| Crystal | Space group | Functional | K_0 [GPa] | experiment |
|---|---|---|---|---|
| Hf2Zr3Ru4Pt2 | I4/mmm, no. 139 | r2SCAN | 196 | - |
| Fe15Co12Cu2Ga3 | R-3m | r2SCAN | 178 | - |
| PbLa3Sb4Se4S8 | P1, no. 1 | r2SCAN+rVV10 | 42 | - |
| HfTi2Mo3C6 | P63/mcm | r2SCAN | 311 | - |
| CuGeO3 | C2/m, no. 12 | r2SCAN+U+rVV10 | 79 | CuGeO3 (Pmma): bulk modulus = 40 GPa |
| CsTi24O6N21 | C2/m, no. 12 | r2SCAN | 142 | - |
| Mn2Co2GeSi | P1, no. 1 | r2SCAN | 157 | - |
| AgPSF2 | P2_1/c, no. 14 | r2SCAN | 25 | - |
| MgTi36InSi16N18 | Amm2 | r2SCAN | 187 | - |
| SrZrSb | P4/nmm, no. 129 | r2SCAN | 53 | - |
| Mg6TaSb2N9 | C2/m, no. 12 | r2SCAN | 176 | - |
| InSbO2F4 | P2/c, no. 13 | r2SCAN+rVV10 | 59 | - |
| Mg3Ta4O12F2 | P2_1/c, no. 14 | r2SCAN | 163 | - |
| Li2ThTe3 | Fddd | r2SCAN | 27 | - |
| Cu3Au-type ScIr3 | - | r2SCAN | 265 | - |
| Gd7Rh17 | P-43m, no. 215 | r2SCAN | 157 | - |
| BaPdCl6 | R-3, no. 148 | r2SCAN | 23 | - |
| Sc4Nb2C5 | P-3m1 | r2SCAN | 156 | - |
| Y3ThN3F2 | R3m, no. 160 | r2SCAN | 133 | - |
| Y2NiSb2 | P-4m2, no. 115 | r2SCAN | 79 | - |
| Er2Pt9Ga3 | Cmcm, no. 63 | r2SCAN | 184 | - |
| LaRu2SiN | Cmcm | r2SCAN | 188 | - |
| InAl2Sb3 | Cmc2_1, no. 36 | r2SCAN+rVV10 | 54 | - |
| Li3AuO | Pm-3m, no. 221 | r2SCAN+rVV10 | 58 | - |